We ran HISS on nitrogen substituting for oxygen in amorphous indium gallium oxide with In:Ga = 1:5 (in place of an O atom that had three Ga neighbors at 1.83, 1.95 and 1.95 Å, Fermi level at the bottom of the conduction band, with 1/2 N2 and 1/2 O2 as references) (remark: a learned potential made the glass; not checked against measurements, and a related check on crystals missed; one site in one model) and found that its formation energy in charge state +1 is 6.33 eV and its formation energy in charge state -1 is 3.84 eV.
We ran r²SCAN+rVV10//rev-vdW-DF2 on star-C4 adsorbed on Si-terminated tetragonal WSi2(112) (star-C4: three bare carbon atoms around a fourth) (remark: the same calculation in rev-vdW-DF2 missed its lab check; the surface itself rearranges) and found that its E_form using CH4 gas and H2 gas as references is 8.57 eV.
When interstitial O in amorphous In-Ga-O with an In/Ga atomic ratio of 2/1 (at a site where it rests at charge 0 as a peroxide ion, with O bonded to Ga at 2.03 Å, In at 2.17 Å, In at 2.58 Å, and O bonded to Ga at 2.13 Å, In at 2.23 Å, Fermi level at the conduction band minimum, against ½O2) is calculated with DFT-r2SCAN (remark: a learned potential made the glass; not checked against measurements, and a related check on crystals missed; one site in one model), the formation energy in charge state 0 is 0.58 eV and the formation energy in charge state -2 is -0.16 eV.
When c-[CH(SiCl)CHCHCHCH] adsorbed on Mo3Si(110) with Si termination is calculated with optB88-vdW//rev-vdW-DF2 (remark: the same calculation in rev-vdW-DF2 missed its lab check), the formation energy w.r.t. HCl(g) + SiH4(g) + CH4(g) + H2(g) is 3.64 eV.
We ran rev-vdW-DF2 on CH3NC(CH3)NCH adsorbed on Ir(111) (remark: this method missed its lab check) and found that its energy of formation from CH4(g), NH3(g) and H2(g) is 3.44 eV.
We ran optB88-vdW//rev-vdW-DF2 on cyclo[CCHCHCHCH] adsorbed on W(110) (remark: the same calculation in rev-vdW-DF2 missed its lab check) and found that its E_form using CH4 gas and H2 gas as references is 4.13 eV.
We ran HISS on O interstitial in amorphous Ga2O3 (site that forms a peroxide in charge state 0, with O–Ga bond lengths of 1.88 and 2.08 Å for one O and 1.88 and 2.01 Å for the other, E_F at the CBM, referenced to ½O2) (remark: a learned potential made the glass; not checked against measurements, and a related check on crystals missed; one site in one model) and found that its formation energy in charge state 0 is 1.10 eV and its formation energy in charge state -2 is -3.63 eV.
When V_O near an interface of ZrO2/SiO2/Si(001) (0.1 Å into the amorphous SiO2 from interface 1, the upper (001) face of Si against SiO2, at a site bonded to 2 Si, Fermi level at the VBM of Si, against O2 molecules) is calculated with DFT-r2SCAN (remark: one site in one model; not checked against measurements), the defect formation energy in charge state 0 is 4.62 eV.
We ran r²SCAN+rVV10//rev-vdW-DF2 on Ru(acac)(CO)2 adsorbed on Al-terminated RuAl(100) (acac: acetylacetonate) (remark: the same calculation in rev-vdW-DF2 missed its lab check) and found that its energy of formation from Ru(s), CH4(g), H2O(g) and H2(g) is 6.64 eV.
We ran optB88-vdW//rev-vdW-DF2 on NH2 adsorbed on N-terminated ε-TaN(10-11) (remark: the same calculation in rev-vdW-DF2 missed its lab check) and found that its E_form using NH3 gas and H2 gas as references is -2.02 eV.
When (N2)_i in a-GaZnO (Ga:Zn = 1:1) (next to a void, where at charge 0 it settles as molecular N2, both N atoms lacking metal bonds, Fermi level at the bottom of the conduction band, N2 gas as the reference state) is calculated with HSE06 (relaxed in HSE06) (remark: a learned potential made the glass; not checked against measurements; without dispersion; one site in one model), the formation energy in charge state 0 is 0.95 eV.
We ran RPBE//rev-vdW-DF2 on adsorbed AlH3F on Al-terminated Al3Ti(110) (remark: the same calculation in rev-vdW-DF2 missed its lab check; some starts fell apart, so it may be short-lived) and found that its formation energy, ΔE_form, using solid Al, HF gas and H2 gas as references is -1.66 eV.